Calculations on intermetallic Nb2ZrCr (Cmmm) with HSE06 hybrid DFT yield a V/N of 17.5 Å³/atom.